DFT results

- subsurface interstitial N under the Ir(111) surface, the most weakly bound atom of an adsorbed layer of 10.3 N atoms/nm² (6 per cell), with the others left on the surface, most stable site up to 2.15 Å deep: rev-vdW-DF2 height of N above the clean surface's top atoms -1.24 Å, distance from N to the nearest Ir 1.94 Å, distance from N to the nearest other N of the layer 3.27 Å, Bader charge of N -0.78 e
- reaction Al(Me-amd)(CH3)* → Al(CH3)* + Me-amd* on Ru(0001), Me-amd: N,N'-dimethylacetamidinate: harmonic transition-state theory on optB88-vdW//rev-vdW-DF2 (remark: the same calculation in rev-vdW-DF2 missed its lab check on barriers) log10 of the forward rate constant in s⁻¹ (200 °C) 9.5, log10 of the forward rate constant in s⁻¹ (300 °C) 10.2, log10 of the forward rate constant in s⁻¹ (400 °C) 10.8, log10 of the backward rate constant in s⁻¹ (300 °C, per site at unit coverages) 9.7
- dissociative electron attachment to gas-phase SiOF yielding O⁻ and SiF: CCSD(T)//ωB97X-D3(BJ) (remark: not checked against measurements) thermochemical threshold energy at 0 K 4.23 eV
- beta-ZrF₄ (100), reaction Zr* + 4 F* + 4 C2H6(g) → Zr vacancy + Zr(C2H5)4(g) + 4 HF(g) at a top Zr atom (originally bonded to 6 F), 1.54 nm² cell: RPBE//r2SCAN+rVV10 (remark: r2SCAN+rVV10 missed its lab check on which materials etch) overall reaction energy per atom removed 11.00 eV
- [LaCl(H₂O)₇]2+ in water, square antiprismatic, singlet: ωB97M-V/SMD//B3LYP-D4 with no outer waters intrinsic atomic orbital charge on La 1.66 e, intrinsic atomic orbital charge on the Cl ligand -0.65 e, mean intrinsic atomic orbital charge per water ligand 0.14 e, intrinsic atomic orbital charge on the most positive H 0.429 e
- the aqueous cleavage of the Si-N bond of Si(OSiH3)(NH2)2-NHSiH3 (a cluster model of silicon oxynitride) by HF, 3 further explicit waters, etchant at 1 mol/L, associative path: LC-ωPBE-D3(BJ)/SMD//B3LYP-D4 (remark: this method missed its lab check) Gibbs energy of the reactant complex relative to the separated reactants (25 °C) 8.9 kJ/mol, Gibbs energy of the first transition state relative to the separated reactants (Si-F forms, 25 °C) 13.4 kJ/mol, Gibbs energy of the first intermediate relative to the separated reactants (adduct, 25 °C) -39.6 kJ/mol, Gibbs energy of the second transition state relative to the separated reactants (Si-O forms and 2 H transfers, 25 °C) 22.1 kJ/mol, Gibbs energy of the second intermediate relative to the separated reactants (adduct, 25 °C) -64.3 kJ/mol, Gibbs energy of the third intermediate relative to the separated reactants (adduct, 25 °C) -27.8 kJ/mol
- LaRuGe3 (space group I4mm), r2SCAN structure: DFT (r2SCAN) product ρλ of resistivity and mean free path (constant mean free path, along a) 23.7 ×10⁻¹⁶ Ω m², product ρλ of resistivity and mean free path (constant mean free path, along c) 12.8 ×10⁻¹⁶ Ω m², product ρλ of resistivity and mean free path (constant mean free path, from the conductivity's mean over directions) 18.4 ×10⁻¹⁶ Ω m²
- Ni2Si (space group Pnma), free-standing 0.7 nm thick (001) film, 12 atomic layers, both faces Ni-terminated and cut 0.64 Å above the next Si layer: RPBE on rescaled r2SCAN geometries density of states at the Fermi level 0.523 states/(eV atom)
- nitrogen-containing SiO₂ on the (001) surface of silicon, Si atom (bonded to 1 O at 1.68 Å and 2 Si at 2.40 Å; 2.5 Å from the defect's centre; 1.3 Å into the Si from the interface) at a regular Si-Si bond with added H (charge -1; 1.2 Å into the Si from the interface) in a stack: hybrid DFT (HSE06) (remark: one small model of the interface; atoms move off their sites) intrinsic-atomic-orbital (IAO) charge of Si (ground state) 0.35 e
- amorphous HfO₂ with 6.7 OH/nm², reaction [C2H5S]* + HfCl4 → Cl* + [C2H5S]HfCl3 at a full inhibitor layer of ethanethiol (bound by EtSH + OH* → C2H5S* + H2O; 3.3 per nm²), 1.19 nm² cell: r2SCAN+rVV10 (remark: not checked against measurements; in the adsorbed product the ligand only bridges to the surface; one patch of a glass that a learned potential made) reaction energy (from the separated reactants to the adsorbed products) -1.25 eV
- Fe in place of Ti paired with a vacancy of O at the head-to-tail 90° domain wall on (101) in tetragonal PbTiO3, charge +1, defect at (0.5, 0.5, 0.5) and (0.5, 0.5, 0) of the non-polar parent's cell, one defect per 89 Å² of wall: r2SCAN on r2SCAN+rVV10 geometries (remark: not checked against measurements; the periodic cell distorts the wall's potential step; uncorrected for its images' field, which can attract the wall; a lower bound) highest overall climb for the wall to pass the defect (easier direction) 0.320 eV, highest overall climb for the wall to pass the defect (harder direction) 0.458 eV
- amorphous Si3N4 with 4.3 F and 4.3 NH per nm², etch step (*N)SiF3 + HF(g) + HF(g) → *NH + HF(g) + SiF4(g) (HF breaking the last Si-N back bond, with a second HF as the proton's relay; once the site has reacted with 2 HF), at the Si that starts bonded to F at 1.57, F at 1.57, F at 1.58 and N at 1.68 Å, whose 1.68 Å bond breaks, 1.16 nm² cell: RPBE//r2SCAN+rVV10 (remark: r2SCAN+rVV10 missed its lab check on barriers; a higher saddle may lie on the way; its edge-sharing tetrahedra may be unusually reactive; one patch of a glass that a learned potential made; one site of one small amorphous model; the reference surface relaxed to a lower form; the surface is metastable, as it has a lower form) transition-state energy (relative to the separated reactants) 0.85 eV, reverse barrier (from the adsorbed products) 1.56 eV